Q: What does r²SCAN+rVV10 give for the reaction Ru(tmm)(CO)3 → Ru(tmm)(CO)2* + CO (Ru(tmm)(CO)3 = tricarbonyl(trimethylenemethane)ruthenium) at a full inhibitor layer of trimethoxy(propyl)silane (bound by Si(nPr)(OMe)3 + H* → SiC5H13O2* + CH4O; 1.8 per nm²), less one molecule per cell, on TiN(111) ending in a complete oxygen layer at the would-be nitrogen sites, with every third O atom bonded to H (1.62 nm² cell) (remark: not checked against measurements; a spectator ligand has slipped on or left its metal; from a constrained structure, not a true saddle; other bonds change too; the top may be a constrained point on the way into the layer)?
A: The TS energy relative to separated reactants is 1.35 eV, the E_a from the adsorbed state is 2.18 eV and the transition-state energy difference between the inhibited and uninhibited surfaces (inhibited − uninhibited, each at its best site) is 0.26 eV.